Simulation summary

formula  space group  case  method  remark  result
Ru(0001)-(1×1)-H with H in all fcc hollows  -  C atom (in C12H31MoN4, which has no bond to the surface; bonded to N and 3 C; one of 2 alike) of reacted Mo(NtBu)2(NMe2)2 (turned into C12H31MoN4 (with H from the slab, with no bond to the surface)), at a coverage of 0.63/nm²  r2SCAN ΔSCF on r2SCAN+rVV10 geometries  not checked against measurements; other products may be lower; the hole is probably overscreened in this small cell; a charge-transfer final state, so the main line may lie higher  core-level C 1s binding-energy shift (relative to C bonded to N and 3 C in gaseous Mo(NtBu)2(NMe2)2, after adding the adsorbate-free surface's work function) 0.74 eV; final-state (screening) part of the C 1s shift (relative to C bonded to N and 3 C in gaseous Mo(NtBu)2(NMe2)2, after adding the adsorbate-free surface's work function) -1.12 eV
amorphous HfO2 with 6.7 OH per nm²  -  C atom (in a molecule with no bond to the surface; bonded to 2 H and 2 C; one of 2 alike) of intact adsorbed 3-hexyne, coverage 0.84 per nm²  PBEsol ΔSCF on r2SCAN+rVV10 geometries  not checked against measurements; one small patch, and a learned potential made the glass  core-level C 1s binding-energy shift (relative to C bonded to 2 H and 2 C in gaseous hexyne) -1.21 eV
hydroxylated wurtzite ZnO(0001), with 5.6 bridging OH per nm²  -  C atom (in C5H14NOSn; bonded to H, 2 C and Sn) of the adsorbed product of the step O-Sn(iPr)(NMe2)2* + H2O → O-Sn(iPr)(NMe2)(OH)* + HNMe2 (earlier: Sn(iPr)(NMe2)3 binds at O-H and loses NMe2 as HNMe2), coverage 0.92 per nm²  PBEsol ΔSCF on r2SCAN+rVV10 geometries  not checked against measurements; the slab has an unscreened polarization field; the product may have lower forms  core-level C 1s binding-energy shift (relative to C bonded to H, 2 C and Sn in gaseous Sn(iPr)(NMe2)3) -2.18 eV
hydroxylated α-Al2O3(0001), with 15.3 bridging OH per nm²  -  C atom (bonded to 2 H, O and C; one of 5 alike) of intact adsorbed Ta(OEt)5, coverage 0.73 per nm²  r2SCAN ΔSCF on r2SCAN+rVV10 geometries  not checked against measurements  core-level C 1s binding-energy shift (relative to C bonded to 2 H, O and C in gaseous Ta(OEt)5) -0.96 eV; initial-state part of the C 1s shift (relative to C bonded to 2 H, O and C in gaseous Ta(OEt)5) -0.13 eV; final-state (screening) part of the C 1s shift (relative to C bonded to 2 H, O and C in gaseous Ta(OEt)5) -0.83 eV
amorphous SiO₂ surface with OH at an areal density of 4.1 nm⁻²  -  C atom (in C2H7O2Si; bonded to 3 H and O) of the adsorbed product of the step O-SiMe(OMe)2* + H2O → O-SiMe(OH)(OMe)* + MeOH (earlier: SiMe(OMe)3 binds at O-H and loses OMe as MeOH), at a coverage of 0.69/nm²  r2SCAN ΔSCF on r2SCAN+rVV10 geometries  not checked against measurements; one small patch, and a learned potential made the glass; the surface is metastable, as it has a lower form; the product may have lower forms  core-level C 1s binding-energy shift (relative to C bonded to 3 H and O in gaseous SiMe(OMe)3) 0.04 eV; initial-state part of the C 1s shift (relative to C bonded to 3 H and O in gaseous SiMe(OMe)3) 0.75 eV; final-state (screening) part of the C 1s shift (relative to C bonded to 3 H and O in gaseous SiMe(OMe)3) -0.71 eV
fluorinated (111)-oriented bixbyite Y₂O₃ surface with 3.1 μ-F per nm²  -  C atom (in C5HF6O2; bonded to 3 F and C; C-F 1.33 to 1.35 Å, C-C 1.54 Å) of reacted hexafluoroacetylacetone (enol) (split into C5HF6O2 (on Y) and H (on O)), at a coverage of 0.52/nm²  HSE06 ΔSCF on r2SCAN+rVV10 geometries  not checked against measurements; other products may be lower; less sure, as electrons probably drifted into a level that the hole pulls down  core-level C 1s binding-energy shift (relative to C bonded to 3 F and C in gaseous Hhfac, 1.34, 1.34, 1.34 and 1.52 Å from its heavy neighbours) -1.59 eV
clean C54-TiSi₂(001) slab  -  C atom (in C3H9Si; bonded to 3 H and Si; one of 2 alike) of reacted SiMe3(OMe) (split into C3H9Si (on Si and Ti) and CH3O (on Ti)), at a coverage of 0.64/nm²  PBEsol ΔSCF on r2SCAN+rVV10 geometries  not checked against measurements; the thin slab distorts; the surface is metastable, as it has a lower form; other products may be lower  core-level C 1s binding-energy shift (relative to C bonded to 3 H and Si in gaseous SiMe3(OMe), after adding the adsorbate-free surface's work function) -1.78 eV
bare (111)-oriented rhodium surface  -  C atom (in C4CrO4; bonded to O and Cr, and to Rh of the surface; C-O 1.21 Å, C-Cr 1.90 Å, C-surface Rh 2.10 Å) of reacted Cr(CO)6 (split into C4CrO4 (on Rh) and 2 × CO (on Rh)), at a coverage of 1.01/nm²  PBEsol ΔSCF on r2SCAN+rVV10 geometries  not checked against measurements; other products may be lower  core-level C 1s binding-energy shift (relative to C bonded to O and Cr in gaseous Cr(CO)6, after adding the adsorbate-free surface's work function) -2.92 eV
Ir(111)-(2×2) with 0.25 ML of O in fcc sites  -  C atom (in C3CoNO4; bonded to O and Co) of reacted Co(CO)3(NO) (split into C2CoNO3 (on Ir) and CO (on Ir and O)), at a coverage of 0.98/nm²  PBEsol ΔSCF on r2SCAN+rVV10 geometries  not checked against measurements; other products may be lower  core-level C 1s binding-energy shift (relative to C bonded to O and Co in gaseous Co(CO)3(NO), after adding the adsorbate-free surface's work function) -2.03 eV
clean β-Si₃N₄(0001) surface  -  C atom (bonded to O and Mo; C-O 1.13 Å, C-Mo 2.14 Å) of intact adsorbed Mo(CO)6, at a coverage of 0.67/nm²  r2SCAN ΔSCF on r2SCAN+rVV10 geometries  not checked against measurements; the surface is metastable, as it has a lower form; at best metastable, as a reacted form is lower; less sure, as electrons probably drifted into a level that the hole pulls down  core-level C 1s binding-energy shift (relative to C bonded to O and Mo in gaseous hexacarbonylmolybdenum) -0.21 eV; final-state (screening) part of the C 1s shift (relative to C bonded to O and Mo in gaseous hexacarbonylmolybdenum) -0.96 eV
4H-silicon carbide  P6₃mc  pair made of a substitutional gallium impurity at the silicon site and a substitutional titanium impurity at the silicon site, 4H polytype, charge -1, on the Si site with 4 C at 1.89 to 1.90 Å and the Si site with 4 C at 1.88 to 1.89 Å, atom: C with 2 Si at 1.83 Å, 1 Ti at 1.97 Å and 1 Ga at 2.01 Å, 2.0 Å from the defect  PBEsol ΔSCF on r2SCAN geometries  such values missed their lab check  core-level C 1s binding-energy shift (relative to the same site in the perfect crystal) -1.17 eV; core-level C 1s binding-energy shift (relative to the mean over C's sites in the perfect crystal) -1.15 eV
bare (0001)-oriented cobalt surface  -  C atom (bonded to H, 2 C and Hf; one of 10 alike) of intact adsorbed HfCp2Cl2, at a coverage of 1.19/nm²  RPBE ΔSCF on r2SCAN+rVV10 geometries  not checked against measurements; the hole is probably overscreened in this small cell; a charge-transfer final state, so the main line may lie higher  core-level C 1s binding-energy shift (relative to C bonded to H, 2 C and Hf in gaseous HfCp2Cl2, after adding the adsorbate-free surface's work function) -0.61 eV
hydroxylated monoclinic ZrO2(-111), with 2.3 terminal OH, 2.3 bridging OH and 2.3 H2O per nm²  -  C atom (in C2H6In; bonded to 3 H and In; one of 2 alike) of the adsorbed product of the step O-H* + InMe3 → O-InMe2* + CH4, coverage 0.75 per nm²  PBEsol ΔSCF on r2SCAN+rVV10 geometries  not checked against measurements; the product may have lower forms  core-level C 1s binding-energy shift (relative to C bonded to 3 H and In in gaseous InMe3) -0.66 eV
bare In0.5Ga0.5As(110)  -  C atom (bonded to H and 2 O) of intact adsorbed HCOOH, coverage 0.69 per nm²  HSE06 ΔSCF on r2SCAN+rVV10 geometries  not checked against measurements; the alloy is an ordered stand-in; less sure, as electrons probably drifted into a level that the hole pulls down  core-level C 1s binding-energy shift (relative to C bonded to H and 2 O in gaseous HCOOH) -2.20 eV
hydroxylated bixbyite In2O3(111), with 3.4 bridging OH per nm²  -  C atom (in C5HF6O2; bonded to O and 2 C; one of 2 alike) of reacted hexafluoroacetylacetone (enol) (split into C5HF6O2 (on In) and H (on O)), coverage 0.56 per nm²  HSE06 ΔSCF on r2SCAN+rVV10 geometries  not checked against measurements; other products may be lower; less sure, as electrons probably drifted into a level that the hole pulls down  core-level C 1s binding-energy shift (relative to C bonded to O and 2 C in gaseous Hhfac, a mean over 2 such atoms) -2.44 eV
bare amorphous InGaZnO4  -  C atom (bonded to O and Co; C-O 1.14 Å, C-Co 1.76 Å; one of 5 alike) of intact adsorbed dicobalt hexacarbonyl tert-butylacetylene, coverage 0.86 per nm²  r2SCAN ΔSCF on r2SCAN+rVV10 geometries  not checked against measurements; one small patch, and a learned potential made the glass; less sure, as electrons probably drifted into a level that the hole pulls down  core-level C 1s binding-energy shift (relative to C bonded to O and Co in gaseous CCTBA, a mean over 6 such atoms) 0.04 eV; final-state (screening) part of the C 1s shift (relative to C bonded to O and Co in gaseous CCTBA, a mean over 6 such atoms) -0.80 eV